Computed values

Task: estimate the PBEsol result for B substituting for C (next to 5 Hf and 1 Ti) in Hf2TiC3 (I4/mmm) (1 in 15).
Answer: density of states within about 0.4 eV of the Fermi energy 0.179 states/eV per atom

Q: What does LDA give for a neutral Mo-on-Ag antisite in Mo3Ag (P2/m) (24-atom cell)?
A: The density of states within about 0.4 eV of the Fermi energy is 0.728 states/eV per atom.

Q: What does PBE give for Hf2Zr2C3 (R3m)?
A: The density of states within about 0.4 eV of the Fermi energy is 0.369 states/eV per atom.

Q: What does PBEsol give for cubic SiSn (Fm-3m) (remark: doubtful)?
A: The density of states within about 0.4 eV of the Fermi energy is 0.605 states/eV per atom.

Task: estimate the PBEsol result for a neutral Cu-on-Pt antisite in PtCu3 (Pm-3m) (32-atom cell).
Answer: density of states within about 0.4 eV of the Fermi energy 0.366 states/eV per atom

Task: estimate the r2SCAN+SOC result for tetragonal LaIrGe3 (I4mm).
Answer: density of states within about 0.4 eV of the Fermi energy 0.292 states/eV per atom

Q: What does PBE give for O substituting for N (site 2 of 4) in Zr8CN7 (P-1) (1 in 14)?
A: The density of states within about 0.4 eV of the Fermi energy is 0.312 states/eV per atom.

Q: What does r2SCAN+rVV10 give for a two-dimensional (2D) nanosheet of HfSn3Te4S4?
A: The density of states within about 0.4 eV of the Fermi energy is 0.174 states/eV per atom.

Q: What does r²SCAN give for substitutional arsenic on the silicon site (site 1 of 5) in monoclinic W3GeSi5 (Cm) (1/15 substitution)?
A: The density of states within about 0.4 eV of the Fermi energy is 0.150 states/eV per atom.

Q: What does vdW-DF2 give for IrO2 (Pa-3)?
A: The density of states within about 0.4 eV of the Fermi energy is 0.627 states/eV per atom.

Task: estimate the r²SCAN result for a neutral native indium interstitial in L12 Ag3In (32-atom simulation cell).
Answer: density of states within about 0.4 eV of the Fermi energy 0.287 states/eV per atom

Q: What does PBE give for substitutional tungsten on the hafnium site in tetragonal Hf2GaSb3 (P-4m2) (x_W = 25%)?
A: The density of states within about 0.4 eV of the Fermi energy is 0.394 states/eV per atom.